We ran r²SCAN+rVV10 with HSE06 band edges on a monoclinic HZO(001) [ferroelectric hafnia (100)]/rhombohedral GST124(0001) stack and found that its barrier height for holes going from HfZrO4 to GeSb2Te4 is -4.04 eV and its barrier height for electrons going from GeSb2Te4 to HfZrO4 is 1.45 eV.
We ran r²SCAN+rVV10 with HSE06 band edges on a cubic SiGe(110)/rhombohedral Ba3As2O8(01-12) stack and found that its barrier height for holes going from SiGe to Ba3As2O8 is 2.92 eV and its barrier height for electrons going from Ba3As2O8 to SiGe is -2.34 eV.
We ran r²SCAN+rVV10 with HSE06 band edges on a tetragonal lead titanate (100)/antifluorite sodium oxide (111) stack, fit 2 and found that its barrier height for holes going from PbTiO3 to Na2O is 0.924 eV and its barrier height for electrons going from Na2O to PbTiO3 is 0.189 eV.
We ran r²SCAN+rVV10 with HSE06 band edges on P4/mbm RbAlF4(001) on 4H SiC(11-20) and found that its barrier height for holes going from RbAlF4 to SiC is -1.68 eV and its barrier height for electrons going from SiC to RbAlF4 is 4.84 eV.
When F-43m GaAs(110) on Cm AlGa3N4(010) [wurtzite (11-20)] is calculated with r²SCAN+rVV10 with HSE06 band edges, the barrier height for holes going from GaAs to AlGa3N4 is 1.53 eV and the barrier height for electrons going from AlGa3N4 to GaAs is -0.895 eV.
We ran r²SCAN+rVV10 with HSE06 band edges on a tetragonal silver tetrafluoroaurate (100)/cubic magnesium selenide (100) stack and found that its barrier height for holes going from AgAuF4 to MgSe is -1.03 eV and its barrier height for electrons going from MgSe to AgAuF4 is -1.27 eV.
When a rhombohedral cadmium cyanamide (01-12)/tetragonal tin monoxide (001) stack is calculated with r²SCAN+rVV10 with HSE06 band edges, the barrier height for holes going from CdCN2 to SnO is -1.03 eV and the barrier height for electrons going from SnO to CdCN2 is 2.33 eV.
When a tetragonal germanium dioxide (100)/trigonal titanium disulfide (0001) stack is calculated with r²SCAN+rVV10 with HSE06 band edges, the barrier height for holes going from GeO2 to TiS2 is -2.95 eV and the barrier height for electrons going from TiS2 to GeO2 is 0.187 eV.
When a tetragonal copper gallium diselenide (110)/rhombohedral barium titanate (11-20) stack is calculated with r²SCAN+rVV10 with HSE06 band edges, the barrier height for holes going from CuGaSe2 to BaTiO3 is 3.06 eV and the barrier height for electrons going from BaTiO3 to CuGaSe2 is 0.754 eV.
When a hexagonal gallium(II) sulfide (0001)/orthorhombic barium chloride (001) stack is calculated with r²SCAN+rVV10 with HSE06 band edges, the barrier height for holes going from GaS to BaCl2 is 0.996 eV and the barrier height for electrons going from BaCl2 to GaS is -2.98 eV.
When I4/mmm Rb2CaH4(001) on P42/mnm TiO2(100) is calculated with r²SCAN+rVV10 with HSE06 band edges, the barrier height for holes going from Rb2CaH4 to TiO2 is 2.41 eV and the barrier height for electrons going from TiO2 to Rb2CaH4 is 3.46 eV.
When a tetragonal nickel fluoride (110)/tetragonal CdZnTe2(100) [zincblende (110)] stack, fit 4 is calculated with r²SCAN+rVV10 with HSE06 band edges, the barrier height for holes going from NiF2 to CdZnTe2 is -3.03 eV and the barrier height for electrons going from CdZnTe2 to NiF2 is 1.43 eV.
We ran r²SCAN+rVV10 with HSE06 band edges on I4/mmm Sm2O2Te(103) on F-43m AlSb(110) (remark: 4f levels left out) and found that its barrier height for holes going from Sm2O2Te to AlSb is -1.14 eV and its barrier height for electrons going from AlSb to Sm2O2Te is -0.671 eV.
When an enargite Cu3AsS4(010)/tetragonal hafnium oxide (101) stack is calculated with r²SCAN+rVV10 with HSE06 band edges, the barrier height for holes going from Cu3AsS4 to HfO2 is 3.03 eV and the barrier height for electrons going from HfO2 to Cu3AsS4 is -2.31 eV.
We ran r²SCAN+rVV10 with HSE06 band edges on a cubic germanium telluride (100)/tetragonal lead chlorofluoride (001) stack and found that its barrier height for holes going from GeTe to PbClF is 3.67 eV and its barrier height for electrons going from PbClF to GeTe is -0.335 eV.
We ran r²SCAN+rVV10 with HSE06 band edges on a pyroxene-type BiGaO3(001)/tetragonal Si3Ge(112) [diamond structure (110)] stack and found that its barrier height for holes going from BiGaO3 to Si3Ge is -2.27 eV and its barrier height for electrons going from Si3Ge to BiGaO3 is -0.157 eV.
When an orthorhombic silver selenate (001)/rhombohedral indium monoselenide (0001) stack is calculated with r²SCAN+rVV10 with HSE06 band edges, the barrier height for holes going from Ag2SeO4 to InSe is -0.651 eV and the barrier height for electrons going from InSe to Ag2SeO4 is 0.260 eV.
When P21 Te2O5(100) on R-3m CaGa2As2(10-14) is calculated with r²SCAN+rVV10 with HSE06 band edges, the barrier height for holes going from Te2O5 to CaGa2As2 is -3.32 eV and the barrier height for electrons going from CaGa2As2 to Te2O5 is -0.387 eV.
When R-3m KSmS2(0001) on P63/mmc MoTe2(0001) is calculated with r²SCAN+rVV10 with HSE06 band edges (remark: 4f levels left out), the barrier height for holes going from KSmS2 to MoTe2 is 0.731 eV and the barrier height for electrons going from MoTe2 to KSmS2 is 2.61 eV.
We ran r²SCAN+rVV10 with HSE06 band edges on a monoclinic scandium niobate (11-1)/monoclinic strontium metaniobate (011) stack and found that its barrier height for holes going from ScNbO4 to SrNb2O6 is -0.591 eV and its barrier height for electrons going from SrNb2O6 to ScNbO4 is 0.0350 eV.
When Fdd2 PdF4(100) on P63/mmc MoTe2(0001) is calculated with r²SCAN+rVV10 with HSE06 band edges, the barrier height for holes going from PdF4 to MoTe2 is -1.66 eV and the barrier height for electrons going from MoTe2 to PdF4 is 0.0902 eV.
We ran r²SCAN+rVV10 with HSE06 band edges on a hexagonal SrP(10-10)/cubic lutetium oxide (110) stack and found that its barrier height for holes going from SrP to Lu2O3 is 3.45 eV and its barrier height for electrons going from Lu2O3 to SrP is -1.13 eV.
We ran r²SCAN+rVV10 with HSE06 band edges on an orthorhombic barium zinc oxysulfide (001)/wurtz-stannite AgCd2GaS4(010) stack and found that its barrier height for holes going from BaZnOS to AgCd2GaS4 is 1.45 eV and its barrier height for electrons going from AgCd2GaS4 to BaZnOS is 2.60 eV.
When an antiperovskite Sr3BiN(110)/cubic copper(I) iodide (110) stack is calculated with r²SCAN+rVV10 with HSE06 band edges, the barrier height for holes going from Sr3BiN to CuI is 1.48 eV and the barrier height for electrons going from CuI to Sr3BiN is -0.347 eV.